Computed values

Formula	Symmetry	System	Method	V/N [Å³ per atom]
cubic ordered Sn0.25Si0.75C	P-43m	under biaxial strain of -1% in the (111) plane	PBE	11.6